{"formula": "α-cristobalite SiO2(101) surface with 4.9 single silanol groups per nm²", "case": "band of the Si-O stretch of OH bonded to Si (mixed with the motion of the slab's own bonds; the lower in wavenumber of 2 such; one mode per cell) at the reacting site after the step O-Ru(C5H5)* + H2O → O-Ru(OH)* + CpH (earlier: RuCp2 binds at O-H and loses Cp as CpH), slab model with a cell area of 1.6 nm²", "xc": "r²SCAN+rVV10", "remark": "not checked against measurements; the product may have lower forms", "per-cell infrared absorption intensity for light polarized normal to the surface [km/mol]": 1.4}
{"formula": "Ru(0001), with a quarter layer of O in hcp hollows (2×2)", "case": "band of the C-C stretch of CH bonded to two C and Ru (mixed with the bend of CH bonded to two C and two Ru; bend of CH bonded to two C and Ru; the 2nd highest in wavenumber of 3 such; one mode per cell) at the reacting site after the step RuCp2 → C10H9Ru* + H* (RuCp2 dissociates at a C-H bond of a ring), 1.0 nm² cell", "xc": "PBEsol", "remark": "not checked against measurements; the product may have lower forms", "per-cell infrared absorption intensity for light polarized normal to the surface [km/mol]": 0.1}
{"formula": "Si(100)-(2×1), with one OH and one H on each dimer, and every OH on the same side of the row", "case": "band of the antisymmetric deformation of CH3 bonded to N (the higher in wavenumber of 2 such; 3 modes per cell) at the reacting site after the step O-H* + Hf(NEtMe)4 → O-Hf(NEtMe)3* + HNEtMe, 1.2 nm² cell", "xc": "r²SCAN+rVV10", "remark": "not checked against measurements; the product may have lower forms", "per-cell infrared absorption intensity for light polarized normal to the surface [km/mol]": 6.7}